Simulation summary

| compound | case | theory | remark | core-level O 1s binding energy (from the vacuum level of the adsorbate-free surface, calibrated to one measured line) [eV] | core-level O 1s binding-energy shift (relative to the substrate's own line) [eV] | initial-state part of the O 1s shift (relative to the substrate's own line) [eV] | final-state (screening) part of the O 1s shift (relative to the substrate's own line) [eV] |
|---|---|---|---|---|---|---|---|
| amorphous SiO2 after drying, with 1.4 free OH/nm² and exposed, strained Si centers | surface O atom (bonded to 2 Si, and to Al of the adsorbate; 0.6 Å below the adsorbate-free surface's top heavy atom) beside intact adsorbed AlMe2Cl, coverage 0.69 per nm² | r2SCAN ΔSCF on r2SCAN+rVV10 geometries | its lab check passed, but had no case like this; one small patch, and a learned potential made the glass; the surface is metastable, as it has a lower form; at best metastable, as a reacted form is lower | 537.89 | -0.28 | 0.18 | -0.46 |